First-principles data

Q: What does HSE06 hybrid DFT give for oxygen vacancy (V_O) in amorphous gallium zinc oxide with Ga:Zn = 1:5 (E$_{F}$ − E$_{CBM}$ = 0, Δμ = 0 with respect to ½O$_{2}$) (remark: a learned potential made the glass; not checked against measurements)?
A: The σ(E$_{f}$) at the most stable site across samples, q = +2 is 0.33 eV.